rhombohedral ordered Sc0.5Al0.5N [R-3m], R-3m-ordered, unlike-pair fraction 38% by PET-OMat-S (machine-learned potential) -> E_rel (reference: R-3m ordering, 25% unlike pairs) -2.369 meV atom⁻¹